* solid MoSn(tBu)2(C5H5)(Me)(CO)3, molecular crystal, SG C2/c, 4 f.u./primitive cell: rev-vdW-DF2 average length of the Mo–C bonds 2.211 Å, average length of the Sn–C bonds 2.230 Å, average length of the Mo–Sn bonds 2.927 Å, shortest non-bonded O...H distance between molecules 2.35 Å, shortest intermolecular d(H···H) 2.14 Å, shortest non-bonded O...C distance between molecules 3.16 Å